DFT results

PBEsol on HSE06 geometries gives the V_Si-Se_Si complex in Si (charge 0, spin 1, about C3v symmetry, nucleus: Se with 3 Si at 2.43 Å, part of the defect, 3.71 Å from the atom with the most spin) (remark: the ground state is unsure) a net spin on the atom (in its Voronoi cell) of 0.018 electrons.
r²SCAN on HSE06 geometries gives Sn on Si's site next to interstitial O in alpha-quartz SiO2 (P3221) (charge +2, spin 1, about C1 symmetry, nucleus: Si with 4 O at 1.56 to 1.92 Å, 2.77 Å from the atom with the most spin) a net spin on the atom (in its Voronoi cell) of 0.020 electrons.
PBEsol on HSE06 geometries predicts that interstitial N in 3C-SiC (F-43m) (3C polytype, charge +2, spin 1/2, about C2v symmetry, nucleus: Si with 4 C at 1.86 to 1.89 Å, 4.38 Å from the atom with the most spin, mean of 4 alike) has a net spin on the atom (in its Voronoi cell) of 0.006 electrons.
hybrid DFT (HSE06) predicts that Mn_Si in beta-N4Si3 (charge +1, spin 1, about Cs symmetry, nucleus: Si with 4 N at 1.72 to 1.76 Å, 3.09 Å from the atom with the most spin, mean of 2 alike) has a net spin on the atom (in its Voronoi cell) of 0.007 electrons, a net s spin on the atom (in its PAW sphere) of 0.002 electrons, a net p spin on the atom (in its PAW sphere) of 0.003 electrons and a net d spin on the atom (in its PAW sphere) of 0.002 electrons.
r²SCAN on HSE06 geometries predicts that the V_Si-V_Ge complex in zinc blende Si0.5Ge0.5 (F-43m, No. 216) (an ordered alloy, charge -1, spin 1/2, about C1 symmetry, nucleus: Ge with 3 Si at 2.39 to 2.41 Å, with the most spin) (remark: the ground state is unsure; sensitive to the k-mesh) has a net spin on the atom (in its Voronoi cell) of 0.269 electrons.
DD-PBE0 on HSE06 geometries gives interstitial Ta in monoclinic HfO2 (P21/c) (charge 0, spin 1/2, about C1 symmetry, nucleus: Hf with 7 O at 2.03 to 2.26 Å, 5.19 Å from the atom with the most spin) a net spin on the atom (in its Voronoi cell) of 0.006 electrons.
r²SCAN on HSE06 geometries gives the H_i-C_N complex in AlN (charge -1, spin 1/2, about Cs symmetry, nucleus: C with 1 H at 1.76 Å and 4 Al at 1.91 to 1.96 Å, part of the defect, 1.76 Å from the atom with the most spin) (remark: this charge is never the stable one) a net spin on the atom (in its Voronoi cell) of 0.245 electrons.
r²SCAN on HSE06 geometries predicts that the V_In-Si_Ga complex in GaInO4Zn (P2/m, No. 10) (Ga and Zn ordered in rows, charge -1, spin 1/2, on the In site with 6 O at a mean 2.19 Å, about C1 symmetry, nucleus: Si with 4 O at 1.62 to 1.68 Å, part of the defect, 3.82 Å from the atom with the most spin) has a net spin on the atom (in its Voronoi cell) of 0.000 electrons.